Calculated properties

TM gives tetragonal NbTiLa2Ge2 (space group P-4m2, No. 115) ((001) plane strained biaxially by +2%) (remark: doubtful: the cell isn't fully relaxed) an average volume per atom of 23.3 Å^3/atom.